{"compound": "polar orthorhombic (Pca21) Hf0.5Zr0.5O2 with N on 3.12% of the anion sites and compensating vacancies on 1.56% of the O sites", "system": "(001) film at -2% biaxial strain, one quasi-random Hf16Zr16O61N2 cell, single domain, axis 1 the long one and 3 along the polarization as counted from fluorite", "method": "PBEsol", "remark": "not checked against measurements", "piezoelectric constant e31 [C/m²]": -0.60, "piezoelectric constant e32 [C/m²]": -1.46, "piezoelectric constant e15 [C/m²]": 0.02, "piezoelectric constant e24 [C/m²]": 0.83}
{"compound": "wurtzite Zn0.67Mg0.33O with In on 4.17% of the cation sites and compensating vacancies on 2.08% of the cation sites", "system": "stress-free, one quasi-random Zn29Mg16In2O48 cell, single domain", "method": "PBEsol", "remark": "not checked against measurements", "piezoelectric constant e31 [C/m²]": -0.54, "piezoelectric constant e15 [C/m²]": -0.43, "piezoelectric constant e31,f of a clamped film [C/m²]": -1.67}